Calculated properties

When Cl diffusion along the Σ5 (001) twist grain boundary in fcc Ir is calculated with r2SCAN meta-GGA (remark: this method missed its lab check), the ΔE_seg (reference: most stable solute site in bulk Ir, negative = segregation favored) is -2.16 eV. When the third transition state in the aqueous cleavage of the Si-O bond of Si(OH)3-OH by HF2⁻ (4 further explicit waters, etchant at 1 mol/L, associative path; at this point: Si-O breaks) is calculated with B3LYP-D4/C-PCM, the internuclear distance of the scissile Si–O bond to the leaving group is 2.309 angstrom and the imaginary frequency magnitude is 105 cm^-1. We ran G0W0@ωB97X-D3(BJ)//ωB97X-D3(BJ) on gaseous PO2Cl (name: chlorodioxophosphorus) (remark: not checked against measurements) and found that its binding energy of the occupied level numbered 10 from the HOMO, degenerate sets counted once is 27.7 eV, its binding energy of the occupied level numbered 11 from the HOMO, degenerate sets counted once is 31.5 eV and its binding energy of the occupied level numbered 12 from the HOMO, degenerate sets counted once is 33.0 eV. We ran r²SCAN+rVV10 on the reaction H2(g) + Cl* → H* + HCl(g) (exchange with a surface group; the molecule's H atom bonds to the surface group's Cl atom, and the rest of the molecule stays on the surface) at a surface In atom on otherwise H-covered InN(0001) (H on three top atoms in four, a neighbouring In bears H, 1.30 nm² cell) and found that its change in the pre-reaction adsorption energy on including ZPE is 0.07 eV and its change in zero-point energy from the separated reactants to the separated products is 0.04 eV. When a Ga atom (bonded to 3 N, and to O of the surface) of intact adsorbed Ga(NMe2)3 on hydroxyl-covered (0001) face of alpha-Al2O3 bearing 15.3 bridged OH groups per square nanometre (areal coverage of 0.73 per square nanometer) is calculated with r²SCAN+rVV10, the smallest bond length d(Ga–N) is 1.90 angstrom, the longest Ga–N bond length is 1.92 angstrom, the Ga–O bond length to the surface is 2.04 angstrom and the vertical distance above the highest heavy atom of the adsorbate-free surface is 2.2 angstrom. When the splitting of Si(OSiH3)2(OH)-OH (model cluster for SiO2) at its Si–O bond by the HF2⁻ anion together with the NH4⁺ cation in aqueous medium (associative route in 1 M pre-associated etchant with 3 extra explicit solvent waters) is calculated with LC-ωPBE-D3(BJ)/SMD//B3LYP-D4 (remark: this method missed its lab check), the ΔG‡ for Si-O bond cleavage via TS3 measured from the separated reactants at 25 °C is 40.8 kJ/mol and the G_rel of the product complex (25 °C, reference: infinitely separated reactants) is 13.3 kJ/mol. We ran HSE06 hybrid DFT on Al on Zr's site in HfZrO4 in Pc (net spin 1 μB at charge 0 and 0 μB at charge -1) (remark: the same atoms are lower as another defect; such energies were too low in their lab check) and found that its vertical photoluminescence energy for electron capture at charge 0 is 3.08 eV. When the reaction Ti(CH3CH(CH3)O)4(g) + 2 Al(CH3)3(g) → TiAl(s) + Al(CH3CH(CH3)O)(CH3)2(g) + 5/6 CH3CH2CH3(g) + 13/6 CH3CHCH2(g) + 1/3 CH3CCH(g) + 3 CO(g) + 6 H2(g) is calculated with RPBE//rev-vdW-DF2 (remark: this method missed its lab check, putting depositions too far uphill), the ΔE_elec of reaction is 9.25 eV, the reaction Gibbs energy at 200 °C with all gaseous species at partial pressures of 1 bar is 1.28 eV, the reaction Gibbs energy at 300 °C with all gaseous species at partial pressures of 1 bar is -0.08 eV and the reaction Gibbs energy at 400 °C with all gaseous species at partial pressures of 1 bar is -1.45 eV. When the ligand transfer F* + GaCl3 → Cl* + GaFCl2, which hands Cl to a top Si atom (originally bonded to 3 O and 1 F) on α-cristobalite SiO2(101) with 4.9 F per nm² (1.63 nm² cell) is calculated with transition-state theory on ωB97M-V//r²SCAN+rVV10 with a CCSD(T) cluster correction (remark: r2SCAN+rVV10 missed its lab check on barriers; a higher saddle may lie on the way; the products lie above the transition state), the log10 of the rate in s⁻¹ at which a free site reacts over the barrier with the gas at 1 Torr, 150 °C is -10.4, the log10 of the rate in s⁻¹ at which a free site reacts over the barrier with the gas at 1 Torr, 250 °C is -8.3, the log10 of the rate in s⁻¹ at which a free site reacts over the barrier with the gas at 1 Torr, 350 °C is -6.8, the log10(k/s⁻¹) from the adsorbed state at 150 °C is -4.0, the log10(k/s⁻¹) from the adsorbed state at 250 °C is -0.9 and the log10(k/s⁻¹) from the adsorbed state at 350 °C is 1.2. When a Li–Si defect pair (LiGa–SiGa) in alpha-GaN (charge +1, spin 1, about C1 symmetry, nucleus: Si with 4 N at 1.73 to 1.80 Å, part of the defect, 3.87 Å from the atom with the most spin) is calculated with r²SCAN on HSE06 geometries, the atomic spin population (Voronoi partitioning) is -0.001 electrons. When a single Si atom on pristine freestanding graphene is calculated with transition-state theory on rev-vdW-DF2 on r²SCAN+rVV10 geometries (remark: not checked against measurements; bonds of the sheet break open; the atom probably desorbs more easily than it passes; assumes that the spin changes freely; rough, by a factor of ten or more; no tunnelling), the decadic logarithm of the rate coefficient in s⁻¹ for surmounting the through-sheet barrier from the landing site at 25 °C is -95.7 and the decadic logarithm of the rate coefficient in s⁻¹ for surmounting the through-sheet barrier from the landing site at 400 °C is -36.0. When an O atom (neighbours Ga at 1.86 Å (which has 4 O), Ga at 1.87 Å (4 O), Ga at 1.88 Å (4 O); 3.59 Å from the defect) at an O vacancy holding one H (charge +1; as H on metal; the missing O was bonded to 2 Ga and 1 Zn; nearest metals Zn at 1.7 Å, Ga at 1.8 Å, Ga at 3.1 Å, Ga at 3.3 Å and Ga at 3.3 Å) in amorphous Ga-Zn oxide (Ga:Zn = 2:1) is calculated with r²SCAN ΔSCF (remark: not checked against measurements; a learned potential made the glass; without the cell's charged background, about 0.2 eV higher per unit of positive charge), the core-electron binding energy shift ΔCEBE of O 1s from the O mean in the defect-free film is 0.87 eV. We ran r²SCAN+rVV10 on the reaction SiHCl2* → SiCl2* + H* (decomposition of an adsorbed fragment; the group's H moves to a surface Si atom that is three or more bonds from its site, and its Si atom bonds to a surface Si atom that is bonded to its site) at neighbouring atoms of two dimers in one row (Si-SiHCl2 and Si-H) on otherwise clean Si(001)-2×1 (2.36 nm² cell) (remark: the reference surface isn't in its lowest form; the reference surface relaxed to a lower form) and found that its d_H-Si (new bond, final state) is 1.49 angstrom and its bond distance of the new Si-Si bond in the product state is 2.32 angstrom. We ran DD-PBE0 on HSE06 geometries on a Sr–vacancy defect pair (SrHf–VO) in monoclinic HfO2 (charge -1, spin 1/2, on the O site with 3 Hf at a mean 2.08 Å, about C1 symmetry, nucleus: Hf with 7 O at 2.03 to 2.25 Å, 3.52 Å from the atom with the most spin) (remark: hardly checked against measurements for such a metal; the orbital term is left out, and may be large; the isotropic part lacks core polarization) and found that its isotropic component of the ¹⁷⁷Hf hyperfine tensor is 16.1 MHz and its axial part (A∥ − A_iso)/2 of the ¹⁷⁷Hf hyperfine tensor is 0.66 MHz. We ran HSE06 ΔSCF on r²SCAN geometries on a Zn atom (neighbours O at 1.95, 2.05, 2.05 and 2.19 Å; H at 1.89 Å; nearest metal In at 3.06 Å; 1.89 Å from the defect) at an O vacancy holding one H (charge +1; as H on metal; the missing O was bonded to 3 In and 1 Zn; nearest metals In at 1.8 Å, In at 2.0 Å, Zn at 2.2 Å, In at 2.4 Å and In at 3.4 Å) in non-crystalline In-Zn oxide of metal composition In:Zn = 5:1 (remark: not checked against measurements; a learned potential made the glass; includes a lasting rearrangement of the glass; without the cell's charged background, about 0.2 eV higher per unit of positive charge) and found that its core-electron binding energy shift ΔCEBE of Zn 2p from the Zn mean in the defect-free film is 0.50 eV. We ran r²SCAN+rVV10 on r²SCAN geometries on (100) cleavage through a layer of substitutional Y on Mo sites in cubic Mo in No. 229 (Y areal density 2.52 nm⁻², i.e. 1 per 4 in-plane primitive cells, uncharged cell, interlayer spacing 1.58 Å at the cut) (remark: the same calculation in r2SCAN missed its lab check; r2SCAN probably overstates the clean faces' magnetism) and found that its relaxed ΔW_sep per Y atom (bulk-to-surface E_seg, negative if embrittling) is -3.55 eV and its relative change in relaxed W_sep vs. the pure crystal is -19.1 %. When gaseous NbCl5(OMe2) (name: pentachloro(dimethyl ether)niobium) is calculated with ωB97M-V without VV10//ωB97X-D3(BJ), the permanent dipole moment is 4.28 D. When Pnma NiSi(010) ∥ bilayer graphene coincidence interface with Sb on an Si site (one solute atom per 1.13 nm², matched at 4:21 surface cells, rotated by 12.6°, graphene strained by 2.4% and 1%) is calculated with r²SCAN+rVV10 (remark: not checked against measurements; an idealized interface, with no sites tried inside the graphene), the min E_seg vs. substitutional solute in bulk NiSi (E_seg < 0: segregation favored) is -2.27 eV. When a C atom (bonded to 3 H and N; one of 2 alike) of intact adsorbed SiH3(NMe2) on clean Si-Co-Si trilayer-terminated CoSi2(111) (areal coverage of 0.91 per square nanometer) is calculated with r²SCAN ΔSCF on r²SCAN+rVV10 geometries (remark: its lab check passed, but had no case like this; at best metastable, as a reacted form is lower), the C 1s BE (vs. EF, one-point calibration to experiment) is 285.77 eV. We ran r²SCAN+rVV10//rev-vdW-DF2 on H/NiAl(110) (Al/Ni termination, Ni precoverage 22.4 nm⁻²) (A = 0.94 nm²) (remark: the same calculation in rev-vdW-DF2 missed its lab check on clean surfaces; may include the slab's own magnetism) and found that its reaction energy of formation from gaseous H2 is -0.68 eV and its adsorption energy difference from the bare surface (positive if weaker) is -0.23 eV. When the reaction 1/2 [RuCl2(CO)3]2(g) + H2O(g) → Ru(s) + CO2(g) + 2 CO(g) + 2 HCl(g) is calculated with ωB97M(2) with measured sublimation enthalpies (remark: the same calculation in ωB97M-V missed its lab check), the ΔH(298 K) of reaction is 2.07 eV. We ran DFT-LDA on antipolar Pbca-HfO2 with 6.25% of the host cations replaced by gadolinium and 1.56% of the oxygen sites left vacant to compensate (on a (111) polar-phase template at +2% epitaxial strain, in its own energetically favored orientation, one Hf30Gd2O63 quasirandom configuration) (remark: not checked against measurements) and found that its relative energy (polar Pca2_1 film = 0) is -8.8 meV per formula unit. When initially clean Rh(111) after adsorption of 1.3 Br atoms per nm² (cell area 0.75 nm²) is calculated with r²SCAN+rVV10 (remark: its electronic state is in doubt; r2SCAN+rVV10's magnetism here may be an artefact), the mean Bader charge before modification of surface Rh bonded to 1 Br of the added atoms is -0.05 e, the avg. Bader partial charge, surface Rh carrying 1 added Br, after modification is 0.04 e, the initial mean bond distance to back-bonded Rh neighbours, intact bonds, for surface Rh that takes up 1 added Br is 2.668 angstrom and the mean d(Rh–Rh) of intact back bonds, post-modification, surface Rh with 1 added Br is 2.693 angstrom. We ran a collision-limit estimate on CCSD(T)//PBE0-D3(BJ) on the gas-phase reaction ScCl2(OMe) → ScCl2 + OMe (remark: not checked against measurements) and found that its upper-bound log10 k(p→∞) at 200 °C, with k in s⁻¹ is -37.4, its upper-bound log10 k(p→∞) at 300 °C, with k in s⁻¹ is -27.7 and its upper-bound log10 k(p→∞) at 400 °C, with k in s⁻¹ is -20.9. When a Cl atom (bonded to 3 W of the surface) of the adsorbed product of the step TiCl4 → TiCl3* + Cl* on W(110), with half a layer of O in threefold hollows (2×1) (coverage 0.88 per nm²) is calculated with PBEsol ΔSCF on r²SCAN+rVV10 geometries (remark: not checked against measurements; the product may have lower forms), the Cl 2p3/2 binding energy shift relative to Cl bonded to Ti in gas-phase TiCl4 (work function of the adsorbate-free surface added) is -1.73 eV. We ran r²SCAN-D4//ωB97X-D3(BJ) on the gas-phase ligand exchange Sb(N(CH3)2)3 + AlH3 → SbH(N(CH3)2)2 + AlH2(N(CH3)2) (remark: not checked against measurements) and found that its ΔH_rxn at 298 K is -87.0 kJ/mol. When the aqueous half-reaction [Cu(C6H6NO6)(H2O)2]⁻ + e⁻ ⇌ [Cu(C6H6NO6)(H2O)]²⁻ + H2O (ligand, in any protonation state: nitrilotriacetate) is calculated with ωB97M-V/SMD//B3LYP-D4 with 12 explicit outer waters (remark: the method's mean absolute error on like measurements is 0.19 V), the standard electrode potential relative to the standard hydrogen electrode (SHE) is -0.34 V. When the reactant complex of the gas-phase ligand exchange WHF5 + AlH3 → WH2F4 + AlH2F (singlet) is calculated with ωB97X-D3(BJ), the ΔS with respect to the free reactants at 298 K and 1 bar is -166.6 J/(mol K), the length of the extra tungsten-aluminum bond connecting the two reaction partners is 2.88 angstrom, the bond order (Mayer) of the additional W···Al bonding interaction between the reactants is 0.37, the length of the extra hydrogen-aluminum bond connecting the two reaction partners is 1.72 angstrom, the bond order (Mayer) of the additional H···Al bonding interaction between the reactants is 0.37 and the net Hirshfeld charge on the first reactant moiety is -0.10 e. When Ag diffusing by the vacancy mechanism in tetragonal Ru2Al3 in No. 139 (Al-site substitutional–vacancy pair, vacancy also on the Al site) is calculated with RPBE on r²SCAN geometries (remark: the same calculation in r2SCAN missed its lab check; an upper bound), the activation energy of diffusion at a fixed vacancy concentration is 0.78 eV. When diffusion of Y-site Be via Y vacancies in cubic Y2O3 in No. 206 (path: the lowest for long-range travel, charge -4) is calculated with HSE06 hybrid DFT (remark: the pair may not be bound; a rival form or path lies close; not checked against measurements), the minimum eigenvalue of ΔPij = Pij(saddle) − ⟨Pij(ground state)⟩, averaged over orientations, P being the elastic dipole tensor (positive for expansion) is -3.6 eV, the middle eigenvalue of ΔP = P_saddle − ⟨P_ground state⟩, with ⟨ ⟩ the average over orientations (positive for lattice expansion) is 2.0 eV and the max. principal value of the migration dipole tensor, transition state minus orientational average of the ground state (> 0 for expansion) is 10.9 eV. We ran r2SCAN meta-GGA on an O atom (bonded to 4 In; to 3 In without the defect; 2.68 Å from the defect) at interstitial H (charge -1; as a hydroxyl; nearest metals In at 2.5 Å, In at 2.6 Å, In at 2.8 Å, In at 2.8 Å and In at 3.0 Å) in amorphous form of In2O3 (remark: such values missed their lab check; a learned potential made the glass; it may ionize in a larger cell; metals trap two of the electrons, and in HSE06 such forms are almost never as stable as charge +1; includes a lasting rearrangement of the glass) and found that its ¹⁷O quadrupolar coupling constant C_Q is 2.19 MHz and its quadrupolar asymmetry parameter ηQ is 0.61. When AlBrCl* dissociation to AlCl* + Br* on the (110) face of Al-terminated D0₂₃ (ZrAl3-type) ZrAl3 is calculated with harmonic transition-state theory on rev-vdW-DF2 (remark: this method missed its lab check on barriers), the log10 of the forward rate constant in s⁻¹ at 200 °C is 10.4, the log10 of the forward rate constant in s⁻¹ at 300 °C is 10.8, the log10 of the forward rate constant in s⁻¹ at 400 °C is 11.1 and the common logarithm of the rate constant of the back reaction in s⁻¹ per site, at 300 °C and unit coverages is 11.2.